Computed values

[HSE06] Cd2Zn2Se3Te(11-20) surface in R3m, 4.2 Å film: EA = 3.3 eV
[optB86b-vdW] V2MnBr6 in C2/m, nanosheet, 2 layers (remark: not the ground state): EA = 4.5 eV
[HISS] GaSF in P3m1, sheet, 1 layer (remark: doubtful): EA = 2.8 eV
[r²SCAN] LaScNiS3 in P21/m, (010) surface, 7.5 Å film: EA = 3.6 eV
[HSE06] ZrP2O7(001) surface in Pnnm, 8.2 Å film: EA = 5.0 eV
[r2SCAN+rVV10] TeAsCl in P63mc, nanosheet, 1 layer (remark: doubtful): EA = 5.3 eV
[HSEsol] AlAsSiS in P3m1, nanosheet, 3 layers (remark: doubtful): EA = 5.3 eV
[LDA] W2S3Te, nanosheet (remark: doubtful): EA = 4.5 eV
[N12-SX] CdZn3S3Se(010) surface in Cm, 5.9 Å film: EA = 3.1 eV
[MGGAC] PdCrO4(110) surface in I41md, 4.5 Å film: EA = 6.2 eV
[HSE06+D3] Bi2Se2Te in R3m, nanosheet, 2 layers (remark: doubtful): EA = 4.4 eV
[PBEsol+U+SOC] NdH2O2Cl(010) surface in P21/m, 5.7 Å film: EA = 2.2 eV
[HLE17] CrSCl in P3m1, nanosheet, 2 layers (remark: doubtful): EA = 6.7 eV
[MS0] InCrS3, nanosheet: EA = 4.6 eV
[HISS] CoS2O6F2 in P-3, nanosheet, 1 layer: EA = 2.6 eV
[LDA] GaP(100) surface in P42/mnm, 13.3 Å film: EA = 4.3 eV [measured: GaP (F-43m): electron affinity = 3.4 eV ((100) face, cleaned and annealed surface, UV photoemission)]